1. BaSnO2 in P4mm: PBEsol shear modulus (Hill average) 27.23 GPa, Young's modulus (Hill average) 70.14 GPa, elastic constant C11 104.0 GPa, elastic constant C12 84.11 GPa, elastic constant C13 46.66 GPa
2. In2PSb in P3m1: PBE volume 31.3 Å³ per atom
3. α-C2SiTi3: r²SCAN energy of formation -0.97 eV per atom
4. Pb4SSe2Te in R3m, +1% (0001) biaxial strain, out-of-plane dimension fixed: GFN1-xTB (tight binding) energy relative to the unstrained cell 3.205 meV/atom, mean in-plane stress, positive in tension 1.908 GPa